Simulation summary

MnPdNi4 (space group F-43m), spins tetrahedral / DFT (LDA) / magnetic moment: 0.00 μB per atom
PbFCl-type BaFBr / WC / lowest optical phonon at the zone centre (negative if imaginary): 73.65 cm⁻¹
Ti7W6 (space group R-3m) / DFT (PBEsol) / volume: 16.6 Å³ per atom
NbBAsO (space group P4/nmm) / MACE-MPA-0 (machine-learned potential) (remark: without LO-TO splitting) / highest zone-center phonon: 568 cm⁻¹
CrRh3 (space group Pm-3m), (001) plane strained biaxially by -1% / DFT (PBEsol) / magnetic moment: 0.28 μB per atom
CuCNO (space group P63mc) / DFT (LDA) / computed band gap: 1.49 eV
beta-TaRu, P = 4.5 GPa / DFT (LDA) / density of states within about 0.2 eV of the Fermi level: 1.458 states/eV per atom / mean Fermi velocity: 3.683 10⁵ m/s
CrAu3 (space group Pm-3m), +1% biaxial strain in the (001) plane / DFT (r2SCAN) / mean in-plane stress, positive in tension: 0.996 GPa